| compound | space group | case | method | γ_surf [J/m2] |
|---|---|---|---|---|
| Zr2TiGa2(100) surface | P4/mbm, #127 | 10.5 Å thick film | r²SCAN | 2.2 |
| Ti4C3Bi(11-20) surface | R-3m, #166 | 4.7 Å thick film | PBEsol | 2.6 |